When the reaction O-H* + APTES → O-Si(OEt)2(C3H8N)* + EtOH (APTES = (3-aminopropyl)triethoxysilane) on a-SiO2 with an OH site density of 4.1 sites/nm² (1.45 nm² cell, gas at 10 Pa) is calculated with transition-state theory on ωB97M-V//r²SCAN+rVV10 (remark: r2SCAN+rVV10 missed its lab check on sticking probabilities; a lower path may exist; one patch of a glass that a learned potential made; the slab has a lower form; with estimated vibrations), the log10(net TOF / s⁻¹) at 150 °C, without competing reactions is -1.7, the log10(net TOF / s⁻¹) at 250 °C, without competing reactions is -0.3, the log10(net TOF / s⁻¹) at 350 °C, without competing reactions is -1.0 and the log10(net TOF / s⁻¹) at 450 °C, without competing reactions is -1.5.
When fluorine incorporated on the oxygen sublattice (FO) in bixbyite In2O3 (Ia-3) (charge +1, no free-carrier scattering, 1e20 defects/cm³) is calculated with PBEsol (partly with r²SCAN force constants) + T-matrix and Boltzmann transport (remark: the same calculation in r2SCAN missed its lab check on dopants that give free carriers; the defect's scattering is probably a little low; the change in the bonds probably reaches beyond the atoms calculated), the κ_L reduction at 300 K is 2.8 % and the thermal resistivity increment ΔW (300 K) is 2.2 m K/kW.
We ran a mean-field microkinetic model on RPBE//rev-vdW-DF2 (worse than guessing on published processes) on thermal ALD of ruthenium films on Ru(10-15) from the diene complex Ru(dmbd)(CO)3 with H2O as the second reactant (doses: 10 Pa for 2 s then 100 Pa for 10 s, with 5 s purges, dmbd: 2,3-dimethylbutadiene) (remark: this model missed its lab check; every site acts as a step edge in the model; the model has no sink for the precursor's carbon, so any that stays limits growth; no growth of Ru; that may be false, as this functional puts deposition too far uphill; not yet steady) and found that its net Ru GPC at 200 °C is 0.024 atoms/nm².
We ran LDA on GaN (wurtzite), Ca content 16.7% and Ti content 16.7% of cation sites ((0001) film at 0% biaxial strain, one quasi-random Ga32Ca8Ti8N48 cell) (remark: not checked against measurements) and found that its unit-cell dimension a is 3.270 angstrom and its unit-cell dimension along the c axis is 5.194 angstrom.